SiO2 (space group P6222) | GGA-PBEsol | relative energy vs. the P212121 polymorph: 6.86 meV atom⁻¹
SnF2 (space group P42/mnm) | GGA-PBEsol | relative energy vs. the P212121 polymorph: 92.29 meV atom⁻¹